DFT results

Formula  Case  Functional  Remark  Maximum depth d_max of Xe below the topmost host atom (negative above it) [Å]  r_min(projectile–Pt) over the trajectory [Å]  max. recoil KE of any Pt slab atom [eV]
pristine platinum (111) surface  one impact of a neutral 14.3 eV Xe atom, incidence angle 45° from the surface normal, impact parameters 0.70 and 1.57 Å to two top-layer Pt atoms, slab at 0 K  r2SCAN molecular dynamics  one trajectory, not a mean  -1.55  1.96  6.05